Simulation summary

RbPuMo2O8 in P-3m1
functional: r2SCAN+U
modulus of the Pu atomic spin moment with SO coupling: 4.21 μ_B
net spin magnetisation including spin-orbit coupling: 4.86 μB per formula unit

Ta2Mn5AlB2 in P4/mbm
functional: r²SCAN
modulus of the Ta atomic spin moment with SO coupling: 0.38 μ_B
net spin magnetisation including spin-orbit coupling: 7.40 μB per formula unit

NbVW$_2$S$_8$ in Pmm2
functional: r2SCAN+rVV10
modulus of the Nb atomic spin moment with SO coupling: 0.15 μ_B
modulus of the V atomic spin moment with SO coupling: 0.63 μ_B

Fe$_3$Pt$_4$Ga in Pmmm
functional: r²SCAN
modulus of the Fe atomic spin moment with SO coupling: 3.28 μ_B
net spin magnetisation including spin-orbit coupling: 10.76 μB per formula unit

Rb3Pu3NbS8 in R-3m
functional: r2SCAN+rVV10
modulus of the Pu atomic spin moment with SO coupling: 4.50 μ_B
modulus of the Nb atomic spin moment with SO coupling: 0.78 μ_B
net spin magnetisation including spin-orbit coupling: 15.54 μB per formula unit

LiTl2SnBr6 in P21/c
functional: r2SCAN+rVV10
modulus of the Sn atomic spin moment with SO coupling: 0.21 μ_B

KNpF$_5$ in C2/c
functional: r²SCAN
modulus of the Np atomic spin moment with SO coupling: 2.40 μ_B

Ag$_2$BiF$_6$ in C2/m
functional: r²SCAN
modulus of the Ag atomic spin moment with SO coupling: 0.31 μ_B
net spin magnetisation including spin-orbit coupling: 0.97 μB per formula unit